Computed values

Calculations on AlCrN$_{16}$Zr$_{12}$(1 1 0) surface (P4/mmm, no. 123) with r2SCAN meta-GGA yield a surface formation energy of 1.49 J/m^2.
With r2SCAN meta-GGA, we obtain for As$_{4}$Au$_{3}$Nd$_{3}$(1 1 0) surface (I-43d, no. 220) a surface formation energy of 0.84 J/m^2.
With r2SCAN meta-GGA, we obtain for a (2 0 1) slab of byströmite (MgO$_{6}$Sb$_{2}$) a surface formation energy of 1.57 J/m^2.
Calculations on B$_{2}$LaLuO$_{6}$(1 0 0) surface (P-1, no. 2) with r2SCAN meta-GGA yield a surface formation energy of 0.71 J/m^2.